| compound | case | theory | remark | binding energy (positive if bound) relative to 2 separate atoms of interstitial H 9.1 Å into the In0.5Ga0.5As (Fermi level at the VBM of In0.5Ga0.5As) [eV] | binding energy (positive if bound) relative to 2 separate atoms of interstitial H 9.1 Å into the In0.5Ga0.5As (Fermi level at mid-gap of In0.5Ga0.5As) [eV] | binding energy (positive if bound) relative to 2 separate atoms of interstitial H 9.1 Å into the In0.5Ga0.5As (Fermi level at the CBM of In0.5Ga0.5As) [eV] |
|---|---|---|---|---|---|---|
| As vacancy with 2 added H near the interface of Al2O3 on As-terminated In0.5Ga0.5As(001) | at a depth of 1.1 Å in In0.5Ga0.5As, measured from interface 1 between its upper As-terminated (001) face and Al2O3 | HSE06 | one site in one model; not checked against measurements | 1.27 | 2.12 | 2.64 |